Within HSE06, BaLi2GeS4 (space group I-42m) is found to have a calculated band gap of 3.28 eV. In the lab, BaLi2GeS4 (I-42m) shows a band gap of 3.66 eV (tetragonal).
Within PBEsol, BaBiPO6 (space group P312) is found to have an elastic constant C33 of 121.0 GPa, an elastic constant C44 of 35.43 GPa, a Poisson's ratio (Hill average) of 0.320, a longitudinal speed of sound in a polycrystal of 5.082 km/s, a transverse speed of sound in a polycrystal of 2.615 km/s and an elastic Debye temperature of 357.3 K.
Within PBEsol, AlB2-type NbB2 (space group P6/mmm) (+1.5% shear strain between [11-20] and [0001]) is found to have a reflectance at 589 nm of 68.82 %, a refractive index at 589 nm of 2.021, an extinction coefficient at 589 nm of 4.100, a refractive index at 193 nm of 2.458 and an extinction coefficient at 193 nm of 2.049.
Within HSE06, W2TiSe6 (space group P-6m2) (remark: doubtful: so small a gap may close between the k-points) is found to have a calculated band gap of 0.09 eV.